DFT results

[DFT-PBE] TiMnP (titanium manganese phosphide) (space group P-62m, #189): net magnetization = 0.1 Bohr magnetons per atom
[DFT (r2SCAN)] CuNi2O4 (copper nickel oxide) (space group Fd-3m, #227): atomic volume = 10 Å3/atom
[hybrid DFT (HSE06)] Dy4N2Se3 (space group C2/m, #12) (remark: 4f levels left out): computed smallest direct gap = 2.29 eV
[r2SCAN+U] BeMnF4 (beryllium manganese fluoride) (space group I41/a, #88): net magnetization = 0.8 Bohr magnetons per atom